First-principles data

Formula; Symmetry; Case; Method; Remark; Result
Sr6TeS4Se; C2/m, monoclinic; at 1.5 GPa; SCAN; doubtful; mean electron mass 0.40 m_e
Bi2Mg4O; I4/mmm, tetragonal; -; DFT-PBEsol; -; volume 20 Å³/atom
Pd2C; I4/mcm; -; DFT-r2SCAN; doubtful; lowest optical phonon at the zone centre (negative if imaginary) -272.8 cm⁻¹
HfTe; P-6m2, hexagonal; -; DFT-PBEsol; -; density of states within about 0.2 eV of the Fermi level 0.117 states/eV per atom
CrNa3H6; C2/m, monoclinic; -; DFT-HSE06; -; energy of formation -0.2 eV/atom
TmKO2; R-3m, rhombohedral; -; DFT-r2SCAN; -; net moment 0.5 μB/atom
ordered ScTe0.75Se0.25; Cmmm, orthorhombic; +1.2% uniaxial strain along [100]; SCAN; -; calculated band gap 0.0 eV
C4H6Cl10Ge4; P-1, triclinic; +0.5% uniaxial strain along [010]; r²SCAN+D3(BJ); -; "energy relative to the unstrained cell -0.032 meV/atom; uniaxial stress, positive in tension -0.009 GPa"